First-principles data

Calculations on an extra F atom in amorphous Ta36Si14N50 (in one cell, at the most stable site, with nearby atoms Ta 2.14, Ta 2.21, N 2.57 Å away, without zero-point energy) with PBEsol on rescaled r2SCAN geometries (remark: not checked against measurements; a most stable site has a host atom moved to another place, and a lower one may have been missed; a learned potential made the glass) yield a solution energy per atom at the most stable site relative to F2 gas of -4.03 eV.
With RPBE on rescaled r2SCAN geometries, we obtain for an extra F atom in amorphous W64B20N16 (in one cell, at the most stable site, with nearby atoms W 2.12, W 2.25, W 2.39 Å away, without zero-point energy) (remark: not checked against measurements; a site's energy may be too low, if the glass itself settled; a most stable site has a host atom moved to another place, and a lower one may have been missed; a learned potential made the glass) a solution energy per atom at the most stable site relative to F2 gas of -2.69 eV.
Calculations on an added oxygen atom in amorphous Ta39Al14N47 (in one cell, at the most stable site, with nearby atoms Al 1.74, Ta 2.12, Ta 2.16 Å away, without zero-point energy) with RPBE on rescaled r2SCAN geometries (remark: not checked against measurements; a most stable site has a host atom moved to another place, and a lower one may have been missed; a learned potential made the glass) yield an energy change per atom on dissolving from triplet O2 gas into the most stable site of -4.04 eV.
With PBEsol on rescaled r2SCAN geometries, we obtain for an added oxygen atom in amorphous Cu50Zr50 (one cell, ground-state site, nearest neighbors Zr at 2.26, 2.26, 2.30, 2.34, 2.37 and 2.40 Å, without ZPE correction) (remark: not checked against measurements; a site's energy may be too low, if the glass itself settled; a most stable site has a host atom moved to another place, and a lower one may have been missed; a learned potential made the glass) an energy change per atom on dissolving from triplet O2 gas into the most stable site of -5.69 eV.
Calculations on an extra O atom in amorphous Ni60Nb40 (in one cell, at the most stable site, with nearby atoms Nb 2.07, Nb 2.07, Nb 2.10, Nb 2.27, Nb 2.45 Å away, without zero-point energy) with PBEsol on rescaled r2SCAN geometries (remark: not checked against measurements; a learned potential made the glass) yield an energy change per atom on dissolving from triplet O2 gas into the most stable site of -3.60 eV.
With RPBE on rescaled r2SCAN geometries, we obtain for an added boron atom in amorphous Ti42Si8N50 (in one cell, at the most stable site, with nearby atoms N 1.50, N 1.50, Si 2.10, Ti 2.40, Ti 2.81, Ti 2.96, Ti 2.97 Å away, without zero-point energy) (remark: not checked against measurements; the glass itself settled at a site, which makes this unsure; a cell of the glass isn't fully settled; a learned potential made the glass) a per-atom solution energy at the ground-state site, relative to α-rhombohedral boron of -0.89 eV.
With r²SCAN, we obtain for an added fluorine atom in amorphous Ti35Al15N50 (in one cell, at the most stable site, with nearby atoms Al 1.77, Ti 2.05, Al 2.61 Å away, without zero-point energy) (remark: not checked against measurements; a most stable site has a host atom moved to another place, and a lower one may have been missed; a learned potential made the glass) a solution energy per atom at the most stable site relative to F2 gas of -5.66 eV.
Calculations on an added helium atom in amorphous Ti42Si8N50 (in one cell, at the most stable site, with nearby atoms N 2.40, N 2.48, N 2.53, N 2.60, N 2.65, Ti 2.66, Ti 2.89, Ti 3.03, Ti 3.18, Ti 3.19, Ti 3.20, Ti 3.26 Å away, without zero-point energy) with PBEsol on rescaled r2SCAN geometries (remark: not checked against measurements; a cell of the glass isn't fully settled; a learned potential made the glass) yield an Es at the lowest-energy site per atom, relative to gas-phase He of 0.43 eV.